Computed values

formula  space group  theory  result  expt.
hexagonal W10Ga2C9  P-6m2  r²SCAN  density 14.61 g/cm³; energy above competing phases 32 meV/atom; cohesive energy 7.46 eV/atom; states at Fermi level 0.13 per eV per atom  -
orthorhombic CuInSe2  Pbam  r2SCAN+rVV10  density 5.75 g/cm³; energy above competing phases 17 meV/atom; cohesive energy 3.57 eV/atom  CuInSe2 (I-42d): cohesive energy = 3.239 eV per atom (mass spectrometry); CuInSe2 (chalcopyrite, I-42d): density = 5.77 g/cm³
orthorhombic Co2NiPt3  Cmmm  r²SCAN  density 15.88 g/cm³; energy above competing phases 1 meV/atom; cohesive energy 5.33 eV/atom; states at Fermi level 0.75 per eV per atom  -
rhombohedral CsHf2Zr2N5  R-3m  r²SCAN  density 8.82 g/cm³; energy above competing phases 43 meV/atom; cohesive energy 6.52 eV/atom; states at Fermi level 0.19 per eV per atom  -
monoclinic Y2Th3Pa2Ge2Si11  Pm  r²SCAN  density 7.34 g/cm³; cohesive energy 5.51 eV/atom; states at Fermi level 0.549 per eV per atom  -
orthorhombic WMo2Te6  Cmcm  r2SCAN+rVV10  density 8.20 g/cm³; energy above competing phases 9 meV/atom; cohesive energy 4.17 eV/atom  -
rhombohedral AgMg26Se26At  R3m  HSEsol  density 3.52 g/cm³; energy above competing phases 45 meV/atom  -
Zr19Te20  Pm  r²SCAN  density 7.33 g/cm³; energy above competing phases 20 meV/atom; cohesive energy 4.96 eV/atom; states at Fermi level 0.22 per eV per atom  -
monoclinic NbO(AsO4)  P2_1/c  r²SCAN  density 4.29 g/cm³; cohesive energy 5.47 eV/atom  -
Al5O6  C2/m  r²SCAN  density 3.05 g/cm³; energy above competing phases 184 meV/atom; cohesive energy 6.01 eV/atom; states at Fermi level 0.07 per eV per atom  -
cubic TiCoIr6  Fm-3m  r²SCAN  density 18.76 g/cm³; energy above competing phases 68 meV/atom; cohesive energy 6.86 eV/atom  -
Cu3POSe3  Cm  r²SCAN  density 5.22 g/cm³; energy above competing phases 122 meV/atom; cohesive energy 3.60 eV/atom  -